Calculated properties

| crystal | space group | functional | formation enthalpy [eV/atom] |
|---|---|---|---|
| Gd<sub>6</sub>IrAu<sub>2</sub> | P-62m | r²SCAN | -0.6 |